Calculated properties

formula & symmetry & system & functional & remark & result \\
\hline
β-Ga$_{2}$O$_{3}$ film (C2/m phase, (-201) orientation, free-standing, 6 cation layers) & - & indexing cell 12.2 × 3.0 × 5.8 Å, surface cell 2×1, NH$_{3}$ coverage per face: 1 per 45 Å² & r²SCAN on r²SCAN+rVV10 geometries & not checked against measurements & E$_{surf}$ (mean of both faces, relative to the crystal and free NH3 at 0 K) 0.6 J/m^2; energy relative to the bulk β (C2/m) phase and free NH3 at 0 K 146.4 meV per cation; E$_{ads}$ per NH$_{3}$ on the clean slab (negative if exothermic) -1.266 eV \\
In3AlAs4 & P-43m & Fe on In's site, an ordered alloy & r²SCAN+rVV10 & - & net atomic charge of Fe from Bader analysis, defect charge state 0 0.87 e; net atomic charge of Fe from Bader analysis, defect charge state -1 0.75 e \\